DFT results

compound  case  method  remark  log10 of the unblocked reaction probability per gas-surface encounter at 300 °C (no blocking by the layer)
elementary step Ta(CH3)3Cl2* → Ta(CH3)3Cl* + Cl* on the Al termination of Al3Ta(110) at 17.2 nm⁻² H precoverage  1.4 nm² cell  harmonic transition-state theory on rev-vdW-DF2  this method missed its lab check on clean surfaces' barriers; the barrier may be too high, as the path starts above the reactants' lowest state; the surface itself rearranges; the layer rearranges into a higher form than its reference, and a lower one may exist; the search may have missed a lower arrangement of the layer; may include a further rebuilding of the surface; any barrier to entering the layer is left out; may be too fast, as any rise to the separated fragments isn't counted  -6.9
reaction Rh(EtCp)(cod)* → Rh(cod)* + (EtCp)* on Rh(211) precovered with 1.1 (EtCp) per nm²  1.78 nm² cell, cod: 1,5-cyclooctadiene  harmonic transition-state theory on RPBE//rev-vdW-DF2  may be too fast, as any rise to the separated fragments isn't counted  -18.1